Q: What does r2SCAN meta-GGA give for Ag at the Σ11 (113)[1-10] symmetric tilt grain boundary in bcc Mo (one solute atom per 0.99 nm²) (remark: not checked against measurements)?
A: The free surface segregation energy E_seg (bulk Mo substitutional reference, most stable site on either fracture surface, exothermic negative) is -2.44 eV.

Task: estimate the r2SCAN meta-GGA result for interfacial Bi in Mo(110)/bcc Ta(110) matched in a coincidence cell (one solute per 0.63 nm² of interface, lattice-matched at 9:8 surface cells with a 19.5° twist, mismatch strain of 1.1% and 1.1% taken up by Ta) (remark: not checked against measurements; an idealized interface, with no sites tried inside the Ta; an atom of the conductor has entered the other material).
Answer: surface segregation energy of the solute at the Ta fracture surface relative to a substitutional site in bulk Mo (negative = favorable) -5.18 eV

Task: estimate the r2SCAN meta-GGA result for Pt segregant at the Ti-terminated Mo(110)/TiN(111) coincidence interface (area per solute 0.98 nm², supercell with 14:13 surface cells, rotation angle 0.8°, in-plane strains in TiN of 0.2% and -2.7%) (remark: not checked against measurements; an idealized interface, with no sites tried inside the TiN).
Answer: E_seg^FS, solute from a bulk substitutional site in Mo to the Mo fracture surface (negative = binding) -1.29 eV

Task: estimate the r2SCAN meta-GGA result for Mg at the coincidence-site interface formed by joining Mo(110) to Ti(0001) (one solute per 1.05 nm² of interface, lattice-matched at 15:14 surface cells with a 0.4° twist, mismatch strain of 1.4% and -0.6% taken up by Ti) (remark: not checked against measurements; an idealized interface, with no sites tried inside the Ti; the partner has distorted; a lower, rearranged form isn't counted; the host has moments that may be an artifact).
Answer: surface segregation energy of the solute at the Ti fracture surface relative to a substitutional site in bulk Mo (negative = favorable) -1.15 eV